- ScCo2BSi (Fmm2): MACE-MPA-0 (machine-learned potential) mean atomic volume 12 Å^3/atom
- TeBr3 (Cm), at 0.5 GPa: LDA mean atomic volume 30 Å^3/atom
- cesium lithium mercury telluride (CsLiHgTe<sub>2</sub>) (Cmme): PBEsol mean atomic volume 35 Å^3/atom
- lithium barium arsenide (LiBaAs) (P-6m2): rev-vdW-DF2 mean atomic volume 27 Å^3/atom